Formula, Space group, System, Functional, Mean distance from the Ti site to its 7 nearest neighbours [Å]
TiO2 (titanium dioxide), No. 29, cell parameters taken from HfO2, DFT-PBEsol, 2.140
HfTiO4 (hafnium titanate), No. 7, -, DFT-PBEsol, 2.119